First-principles data

A neutral Ge-on-Sn antisite in rhombohedral SnGe₁₁ (space group R3) (Sn-rich limit, 48-atom supercell) was studied in DFT-LDA (remark: doubtful: it includes the strain energy of another functional's geometry), where its formation energy equals -0.13 eV.
Within hybrid DFT (HSE06), a (0001)-oriented surface of rhombohedral CuPt₂ (space group R3̄m) (13.2 Å thick film) is found to have a theoretical band gap of 0.00 eV.
Within DFT-LDA, a neutral missing Sc atom in hexagonal Rh₃ScB₄ (space group P6₃/m) (32-atom simulation cell) is found to have a density of states N(E) averaged over approximately E_F ± 0.4 eV of 0.284 states/eV per atom.
Te incorporated on the Se sublattice (next to 3 Mo) in orthorhombic Mo₃NbS₄Se₄ (space group Pmm2) (site fraction 1/8) was studied in r²SCAN+D3(BJ), where its substitutional energy equals 0.68 eV.